[HSE06 hybrid DFT] V_O near the SiO2/Al0.25Ga0.75N interface on the polar faces of Al0.25Ga0.75N, N-face (000-1) Al0.25Ga0.75N/a-SiO2 interface 2, site 4.1 Å into the SiO2, bonded to 2 Si (remark: one site in one model; this method missed its lab check): thermodynamic charge-state transition energy (+2/0) from the valence band top of Al0.25Ga0.75N = 1.13 eV, E_CBM(Al0.25Ga0.75N) − ε(+2/0) = 2.59 eV, thermodynamic charge-state transition energy (+2/0) measured from the valence band top of amorphous SiO2 = 1.97 eV, thermodynamic transition level (+2/0), energy below the conduction band minimum of amorphous SiO2 = 5.51 eV
[HSE06 hybrid DFT] interstitial O near the interface of Al2O3 on Al0.25Ga0.75N(0001), 0.9 Å into the amorphous Al2O3 from interface 1, the Ga face, (0001), of Al0.25Ga0.75N against Al2O3, bonded to 3 Al at charge +1, bonded to 3 Al at charge -2 (remark: one site in one model; the glass itself may hold the carrier; the defect moves or rebonds away from this site; its depth differs with its charge; this method missed its lab check): thermodynamic charge-state transition energy (+1/0) from the valence band top of Al0.25Ga0.75N = 0.41 eV, E_CBM(Al0.25Ga0.75N) − ε(+1/0) = 3.30 eV, thermodynamic charge-state transition energy (+1/0) measured from the valence band top of amorphous Al2O3 = 0.72 eV, thermodynamic transition level (+1/0), energy below the conduction band minimum of amorphous Al2O3 = 4.72 eV
[HSE06 hybrid DFT] nitrogen dangling bond with two Ga neighbours and one Al neighbour plus an added F atom, near the interface of Si3N4 grown on the polar faces of Al0.25Ga0.75N, 1.0 Å into the Al0.25Ga0.75N from its (000-1) nitrogen-face interface with Si3N4 (interface 2) (remark: one site in one model; a lower structure may be missing; the passivant doesn't stay bonded at the defect; the defect moves or rebonds away from this site; its depth differs with its charge; this method missed its lab check): thermodynamic charge-state transition energy (-1/-2) from the valence band top of Al0.25Ga0.75N = 1.73 eV